At the HSE06 level, CoNi2Se4(001) surface [C2/m, monoclinic] (film 15.9 angstroms in thickness) (remark: doubtful: it includes the strain energy of another functional's geometry) shows a surface energy per unit area of 0.87 J m-2.
According to HSE12s, the (11-20) surface of CsYbS2 [R-3m] (4.0 Å film) (remark: doubtful: it includes the strain energy of another functional's geometry) has a surface energy per unit area of 0.34 J m-2.
At the HSE06 level, MoNiAs(10-10) surface [P-62m, hexagonal] (film 5.2 angstroms in thickness) (remark: doubtful: it includes the strain energy of another functional's geometry) shows a surface energy per unit area of 1.95 J m-2.
According to PET-OMat-S (machine-learned potential), CaCu4Zn2(101) surface [I4/mmm, tetragonal] (film 7.8 angstroms in thickness) has a surface energy per unit area of 1.20 J m-2.
According to r²SCAN+D3(BJ)-ATM, SrRuZnP(100) surface [P4/nmm, tetragonal] (film 11.8 angstroms in thickness) has a surface energy per unit area of 0.92 J m-2.
According to r2SCAN, Ti2FePt(110) surface [P4/mmm, tetragonal] (film 8.1 angstroms in thickness) has a surface energy per unit area of 2.21 J m-2.
At the PBEsol level, the (11-20) surface of MgAgCl3 [R-3] (9.7 Å film) shows a surface energy per unit area of 0.22 J m-2.
According to r²SCAN+rVV10, the (010) surface of CaLaCuTe3 [P21/m] (4.3 Å film) has a surface energy per unit area of 0.54 J m-2.
At the HSE06 level, HfFeNiSi2(100) surface [I-4m2, tetragonal] (film 3.7 angstroms in thickness) (remark: doubtful: it includes the strain energy of another functional's geometry) shows a surface energy per unit area of 2.34 J m-2.
According to r²SCAN+D3(BJ), Cd4HgSe2Te3(010) surface [R3m, rhombohedral] (film 9.0 angstroms in thickness) (remark: doubtful: it includes the strain energy of another functional's geometry) has a surface energy per unit area of 0.35 J m-2.
At the MS-PBEl level, Ag3Te(311) surface [Pm-3m, cubic] (film 7.7 angstroms in thickness) (remark: doubtful: it includes the strain energy of another functional's geometry) shows a surface energy per unit area of 0.24 J m-2.
At the MACE-MPA-0 (machine-learned potential) level, the (110) surface of Pb3SnSe4 [P4/mmm] (9.1 Å film) shows a surface energy per unit area of 0.22 J m-2.